{"compound": "ordered Mo0.25W0.75S2", "space_group": "Imm2, No. 44", "method": "WC", "remark": "doubtful: it includes the strain energy of another functional's geometry", "ΔHf [eV/atom]": -1.1}
{"compound": "WNbCO", "space_group": "Pmma, No. 51", "method": "DFT-PBE", "calculated energy gap [eV]": 0.0}
{"compound": "LuYO3", "space_group": "P2_1/m, No. 11", "method": "DFT (LDA)", "calculated energy gap [eV]": 4.1}
{"compound": "CsCl-type MnNi", "method": "DFT-PBEsol", "density of electronic states g(E) within roughly 0.4 eV on either side of the Fermi level [states/eV per atom]": 0.887, "largest local magnetic moment (spin contribution) [μB]": 3.235}
{"compound": "In3AlP3As", "space_group": "P3m1", "method": "DFT (r2SCAN)", "a [angstrom]": 4.121, "unit-cell edge length c [angstrom]": 13.59, "volumetric mass density [g/cm^3]": 4.479, "mean nearest-neighbor separation [angstrom]": 2.497, "shortest In–neighbor distance in the first coordination shell [angstrom]": 2.541, "longest In–X distance (X = first-shell neighbor) [angstrom]": 2.631}
{"compound": "1T-TiTe2", "system": "at 4 GPa", "method": "PBE+D3(BJ)", "volume strain εV [%]": -7.238}
{"compound": "Al5Co2MnPtAu", "space_group": "Pm", "method": "PET-OMat-S (machine-learned potential)", "mean atomic volume [Å³ per atom]": 13}
{"compound": "HgPt5P", "space_group": "P4/mmm, No. 123", "system": "under biaxial strain of +3.6% in the (001) plane", "method": "DFT-PBE", "calculated energy gap [eV]": 0.0}